Computed values

Formula, System, Functional, Remark, "Log10 of the equilibrium fractional coverage by the intact molecule, ignoring reactions (250 °C)"
(101)-oriented α-cristobalite SiO2 capped with 4.9 OCH3 per nm² of surface, "butanethiol adsorbed, lateral cell area 1.63 nm², under 10 Pa of gas", transition-state theory on HSE06-D3(BJ)//r²SCAN+rVV10, not checked against measurements, -8.9